DFT results

NaCl-type lanthanum antimonide, neutral La monovacancy (VLa), 32-site supercell; r2SCAN meta-GGA; mean outward displacement of first-shell atoms from the defect site: 0.046 Å; maximum change in position of a host atom: 0.046 Å